First-principles data

Q: What does DFT-r2SCAN give for indium on the silicon sublattice at the Si core of a basal 90° Shockley partial in carborundum in No. 186 (4H polytype, Burgers vector 1/3⟨1-100⟩, line along ⟨11-20⟩, glide plane (0001), core structure: glide set, with the double-period reconstruction, one defect per 12.3 Å of line) (remark: this method missed its lab check in Si)?
A: The defect–dislocation binding energy for q = -1, positive for attraction is 1.22 eV and the defect–dislocation binding energy for q = 0, positive for attraction is 1.64 eV.

Task: estimate the optB88-vdW//rev-vdW-DF2 result for the reaction Al(CH3)3* → Al(CH3)2* + CH3* on Al-terminated γ-TiAl(110) precovered with 8.8 Cl per nm² (1.37 nm² cell) (remark: the same calculation in rev-vdW-DF2 missed its lab check on clean surfaces' barriers; the surface itself rearranges; the layer rearranges into a lower form than its reference; an adsorbed state may be short-lived; the layer has a lower arrangement that the search missed; counts from the reactant's rearranged layer; the search may have missed a lower arrangement of the layer; may include a further rebuilding of the surface; the layer is metastable).
Answer: activation energy from the adsorbed reactant 0.47 eV

Task: estimate the HSE06-D3(BJ)//r²SCAN+rVV10 result for the reaction B-O-H* + Sn(NMe2)4 → B-O-Sn(NMe2)3* + HNMe2 (next cycle's ligand exchange; following O-H* + BCl3 → O-BCl2* + HCl and then O-BCl2* + H2O → O-BCl(OH)* + HCl and then O-BCl(OH)* + H2O → O-B(OH)2* + HCl; the grafted B is bonded to one O of the surface) on (101)-oriented alpha-cristobalite SiO2 with a silanol number of 4.9 OH/nm2 (all single silanols) (1.63 nm² surface cell) (remark: not checked against measurements).
Answer: E(pre-reaction complex) − E(surface) − E(gas-phase reactant) -1.45 eV, E(separated products) − E(separated reactants) -0.70 eV, energy of the separated products relative to the separated reactants for the best site identified -1.16 eV, energy of the adsorbed products relative to the separated reactants, prior to desorption -2.16 eV and E_des of the gas-phase product 1.46 eV

Q: What does ωB97X-D3(BJ) give for the gas-phase protonolysis TS for Ta(CH3)(NH2)2Cl2 + NH3 → Ta(NH2)3Cl2 + CH4 (via the spin-singlet route)?
A: The magnitude of the imaginary vibrational frequency is 1410 cm⁻¹, the r(Ta–H) for the extra bond linking the two reactants is 2.09 Å, the MBO(Ta–H) for the additional bond between reactants 1 and 2 is 0.15 and the net charge of the first reactant fragment from Hirshfeld population analysis is -0.03 e.

Q: What does DD-r²SCAN give for a pair made of Ba incorporated on the Hf sublattice and Ta incorporated on the Hf sublattice in baddeleyite-type hafnium(IV) oxide (spin-polarized, total moment 0 μB at charge state +1 and 1 μB at charge state 0) (remark: one charge is never the lowest (negative U); from an extrapolated curve; such values missed their lab check)?
A: The relaxation energy in charge state +1, from the equilibrium geometry of charge state 0 is 2.61 eV and the Huang-Rhys parameter for charge state +1, from the relaxed geometry of charge state 0 is 51.

Task: estimate the r²SCAN+rVV10 result for the etch step ClF3(g) → ClF2 (on 1 Al and 1 O) + F (on 1 Al) (ClF3 breaking its Cl-F bond) on unpassivated surface of amorphous Al2O3 (1.11 nm² supercell) (remark: not checked against measurements; one patch of a glass that a learned potential made).
Answer: E_ads = E(surface + reactant) − E(surface) − E(reactant) -1.17 eV

Task: estimate the DFT-r2SCAN result for F bound to the Ti vacancy in titanium diboride in No. 191 (remark: not checked against measurements).
Answer: common logarithm of the vacancy content per matrix atom that puts half of the F in F–vacancy complexes at 100 °C -42.6, common logarithm of the vacancy content per matrix atom that puts half of the F in F–vacancy complexes at 400 °C -24.2 and common logarithm of the vacancy content per matrix atom that puts half of the F in F–vacancy complexes at 800 °C -15.7

Task: estimate the DD-r²SCAN result for a pair made of a substitutional Sb atom and a C interstitial defect in diamond cubic elemental silicon in No. 227 (lowest-energy configuration for each charge state).
Answer: algebraically smallest eigenvalue of Pij, the elastic dipole tensor, in the -1 charge state with EF at the valence-band edge (positive if the crystal expands) 1.3 eV, elastic dipole P_mid (intermediate eigenvalue, positive for outward expansion of the crystal), charge -1, EF = VBM 7.7 eV and largest principal value of the elastic dipole tensor in charge state -1 with the Fermi level at the VBM (positive for lattice expansion) 21.5 eV